Formula & Space group & System & Theory & Calculated minimum vertical band gap [eV] \\
\hline
orthorhombic CdZn$_2$Te$_3$(010) surface & Imm2 & slab thickness = 13.2 Å & HISS & 2.574 \\